First-principles data

* HfZr3N2 (P-3m1), neutral Zr-on-Hf antisite, 36-atom cell, from the pure elements: rMS-RPBEl (remark: doubtful: it includes the strain energy of another functional's geometry) formation energy 0.03 eV
* ZnGePAs (Cc), (010) surface, 7.8 Å film: DFT-PBEsol electron affinity 4.62 eV
* Hf1 Ni2 Si2 (#139), bismuth-for-nickel substitution (BiNi), 5.56% Bi-doped: DFT (r2SCAN) density of states within about 0.4 eV of the Fermi level 0.444 states/eV per atom
* Cs2TcF6 (P-3m1), (11-20) surface, 9.3 Å film: hybrid DFT (HSE06) (remark: doubtful: the average over energy may be far from the value at the Fermi level itself, and can even change the other way) density of states within about 0.2 eV of the Fermi level 0.611 states/eV per atom
* TaNb3Co4 (Pm): vdW-DF2 (remark: doubtful: it includes the strain energy of another functional's geometry) energy of mixing from TaCo and NbCo in the Cmcm structure -0.186 meV/atom
* Bi1 Zr1 (#129): hybrid DFT (HSE06) (remark: doubtful: it includes the strain energy of another functional's geometry) formation energy -0.45 eV per atom
* Cd1 Pb3 S4 (#44), neutral sulfur monovacancy (VS) (next to 2 Cd and 3 Pb), 24-atom supercell, elemental reference states: hybrid DFT (HSE06) (remark: doubtful: it includes the strain energy of another functional's geometry) formation energy 2.11 eV
* Ca1 Ge2 Rh2(100) slab (#129), t$_{film}$ = 6.3 Å: DFT-PBEsol surface energy 1.30 J/m²
* α-AgGaO2 (R-3m), Al substituting for Ag, 1 in 7: SCAN+rVV10 (remark: doubtful: it includes the strain energy of another functional's geometry) substitution energy -0.91 eV
* Bi1 Rh1 Sr1(010) slab (#11), t$_{film}$ = 9.0 Å: PET-OMat-S (machine-learned potential) surface energy 0.69 J/m²
* As1 La1 Pd1 Rh1 Sb1, (100)-oriented film, roughly 9 angstroms thick, using the ordered phase's crystallographic axes, outermost rhodium atoms replaced by iridium: hybrid DFT (HSE06) density of states within about 0.2 eV of the Fermi level 0.405 states/eV per atom
* Co2 Ni8 Zn1 (#12): DFT-PBEsol (remark: without LO-TO splitting) highest zone-center phonon 282 cm⁻¹
* ordered Zr$_{0.8}$Ti$_{0.2}$In(110) slab (#123), t$_{film}$ = 6.5 Å: DFT (r2SCAN) mean distance to the nearest neighbour 3.057 Å, distance between the film's outermost nuclei 4.676 Å, shortest distance between two atoms 2.871 Å
* Ge2 I6 Sr1, neutral iodine monovacancy (VI) (next to 3 Ge) in a sheet, 27-site supercell: GAM net spin moment of the cell 1 μB, largest spin moment on one atom 0.121 μB
* F7 Fr1 Tl2 (#65), neutral thallium monovacancy (VTl), 30-site supercell: DD-r²SCANH (remark: doubtful) theoretical widest gap near the Fermi level 4.558 eV
* In1 Pd5 (#155), neutral palladium monovacancy (VPd) (next to 3 In and 9 Pd), 24-site supercell: r²SCAN+SOC density of states within about 0.4 eV of the Fermi level 0.832 states/eV per atom
* ordered In$_{0.5}$Al$_{0.5}$N (#160), carbon-for-nitrogen substitution (CN) (next to 1 Al and 3 In), 1-in-16 replacement: hybrid DFT (HSE06) (remark: doubtful: the k-mesh, or the interpolation on it, may be too coarse) substitution energy 3.98 eV
* Co1 Ga1 Mn1 Pt1, (110)-oriented film, approximately 8 Å thick, with Fe on the outermost Co sites: hybrid DFT (HSE06) theoretical band gap 0.00 eV
* Nb4Pt (Fmmm), neutral Pt-on-Nb antisite (next to 10 Nb and 4 Pt), 35-atom cell: r²SCAN+SOC density of states within about 0.4 eV of the Fermi level 0.932 states/eV per atom
* Co4 Zn1(110) slab (#87), t$_{film}$ = 11.8 Å: hybrid DFT (HSE06) theoretical band gap 0.00 eV
* Hf3 N8 Ti1 Zr3 (#166): mTASK density of states within about 0.4 eV of the Fermi level 0.199 states/eV per atom
* As1 Ga6 Sb5 (#146), neutral antimony monovacancy (VSb) (site 2 of 3), 24-atom supercell, elemental reference states: N12 (remark: doubtful: it includes the strain energy of another functional's geometry) formation energy 2.61 eV
* ZrS$_2$ (zirconium disulphide) (#12), neutral zirconium monovacancy (VZr) (site 1 of 2), 36-atom supercell, S-rich conditions: hybrid DFT (HSE06) (remark: doubtful: it includes the strain energy of another functional's geometry) formation energy 3.07 eV
* C1 Ho2 N2 O2 (#164), lutetium-for-holmium substitution (LuHo), 1-in-8 replacement: r²SCAN0 net spin moment of the cell 28 μB, largest spin moment on one atom 3.963 μB
* Co2PtPd (P4/nmm): SevenNet-l3i5 (machine-learned potential) (remark: without LO-TO splitting) highest zone-center phonon 267 cm⁻¹
* Cd1 Hg1 Se5 Zn3(100) slab (#44), t$_{film}$ = 8.2 Å: DFT (LDA) electron affinity 4.54 eV
* As1 S2 (#164): r²SCAN+D3(BJ) volume 19.8 Å³ per atom
* Chevrel phase CeMo6Se8 (R-3): hybrid DFT (HSE06) theoretical widest gap near the Fermi level 0.521 eV, theoretical gap between filled and empty levels 0.521 eV
* In2GaSe3 (C2/m), Hg substituting for In (next to 1 In and 3 Se), 1 in 12: SevenNet-0+D3(BJ) (machine-learned potential) (remark: doubtful: it relaxed to a cell whose proportions differ from the given one's by over 8%) substitution energy 0.75 eV
* Cd3 Cu1 Ti8 (#12): DFT (r2SCAN) volume 17.5 Å³ per atom
* PbC$_4$O$_4$ (lead(II) squarate) (#141), neutral carbon monovacancy (VC) (2-fold site), 36-atom supercell, elemental reference states: mBEEF (remark: doubtful: it includes the strain energy of another functional's geometry) formation energy 1.75 eV
* Ta2Nb2Mn (I4/mmm), (101) surface, 12.4 Å film: hybrid DFT (HSE06) theoretical band gap 0.00 eV